Calculated properties

Within PBEsol, Ti$_2$NbSi$_6$ (C222, orthorhombic) is found to have a lowest optical phonon at the zone centre (negative if imaginary) of 128.0 cm⁻¹. A neutral Sc-on-Zn antisite in Sc3Zn2Ga (P4/mmm) (24-atom cell) was studied in PBEsol, where its density of states within about 0.4 eV of the Fermi level equals 0.959 states/eV per atom. Within PBEsol, the (001) surface of Fe$_4$PdNi$_7$ (P$\bar{1}$, triclinic) (18.4 Å thick film) is found to have a density of states within about 0.2 eV of the Fermi level of 1.008 states/eV per atom, a spin polarisation near the Fermi level of -65.84 % and a largest spin moment on one atom of 2.938 μB. Potassium incorporated on the barium sublattice (KBa) in BaCaPtAl (R3m, rhombohedral) (1/7 substitution) was studied in PBEsol, where its substitution energy equals 0.7 eV. The (110) surface of Ca$_5$Ga (P4/mmm, tetragonal) (10.6 Å thick film) was studied in optB88-vdW, where its density of states within about 0.2 eV of the Fermi level equals 0.995 states/eV per atom. Bi substituting for Te (site 6 of 7) in Zr3TiSeTe7 (P3m1) (1 in 21) was studied in r2SCAN+D3(BJ), where its lattice constant a equals 3.901 Å, its lattice constant c equals 26.24 Å, its mean distance from the doped site to its 3 nearest neighbours equals 2.986 Å and its change in volume per atom equals -0.815 %. Germanium incorporated on the molybdenum sublattice (GeMo) in 3R-molybdenum(IV) sulfide (1/16 substitution) was studied in r2SCAN+D3(BJ), where its lattice constant a equals 3.199 Å, its lattice constant c equals 18.27 Å, its mean distance from the doped site to its 6 nearest neighbours equals 2.425 Å and its change in volume per atom equals 0.823 %. Within r²SCAN, VSiGe (P3112) is found to have a volume of 13 Å³/atom. Within r²SCAN, CaAsSe3 (P1) is found to have a lattice constant a of 5.899 Å, a lattice constant b of 5.962 Å and a lattice constant c of 8.326 Å. Within PET-OMat-S (machine-learned potential), RhCo (P2/m, monoclinic) is found to have a volume of 13 Å³/atom. Within vdW-DF-cx, ZrMo$_2$Ga$_4$ (I4/mmm, tetragonal) is found to have a theoretical band gap of 0.0 eV. Within vdW-DF3-opt2, Sr$_2$Rh$_3$Sb$_4$ (Fmmm, orthorhombic) is found to have a density of states within about 0.2 eV of the Fermi level of 0.604 states/eV per atom. iridium diboride (IrB$_2$) (Pmmn, orthorhombic) was studied in PET-OMAD-S (machine-learned potential), where its volume equals 9 Å³/atom. Within PBEsol, CoNi$_3$B$_2$ (Fmm2, orthorhombic) is found to have a formation energy of -0.3 eV/atom. Within r²SCAN, a neutral Zn vacancy (site 1 of 5) in Mg2Zn5S7 (R3m) (42-atom cell, from the pure elements) is found to have a formation energy of 4.9 eV. Within PBEsol+DMFT, the (110) surface of TaVRuAl (F$\bar{4}$3m, cubic) (8.7 Å thick film) is found to have a theoretical band gap of 0.0 eV. The (100) surface of HfFeNiSi2 (I-4m2) (3.7 Å film) was studied in PBEsol, where its mean distance to the nearest neighbour equals 2.248 Å, its distance between the film's outermost nuclei equals 3.276 Å and its shortest distance between two atoms equals 2.184 Å. Within WC, a neutral Se vacancy (site 1 of 2) in In4SbSe3 (I4/mmm) (32-atom cell, from the pure elements) (remark: doubtful: it includes the strain energy of another functional's geometry) is found to have a formation energy of 1.9 eV. Cadmium incorporated on the selenium sublattice (CdSe) (site 1 of 2) in ε-indium(II) selenide (1/16 substitution) was studied in r2SCAN+rVV10 (remark: doubtful: it includes the strain energy of another functional's geometry), where its substitution energy equals 2.8 eV. KCa$_2$O$_6$I (R3, rhombohedral) was studied in r²SCAN, where its theoretical widest gap near the Fermi level equals 3.323 eV and its theoretical gap between filled and empty levels equals 3.323 eV. Within r²SCAN, the (11$\bar{2}$0) surface of Ge$_5$Si$_4$C (R3m, rhombohedral) (3.8 Å thick film) is found to have a mean distance to the nearest neighbour of 2.226 Å, a distance between the film's outermost nuclei of 3.366 Å and a shortest distance between two atoms of 1.841 Å. A (111) film of AuGa$_2$ (thickness of about 10 Å, with substitution of the outermost Ga by Sb) was studied in LDA, where its work function equals 4.4 eV. Within r2SCAN+D3(BJ), a sheet of stibnite (antimony(III) sulfide) (1 layer thick) is found to have an electron affinity of 4.1 eV. The (010) surface of Sr3Au4Al2 (C2/m) (9.1 Å film) was studied in r2SCAN+rVV10 (remark: doubtful: it includes the strain energy of another functional's geometry), where its surface energy equals 1.0 J/m2.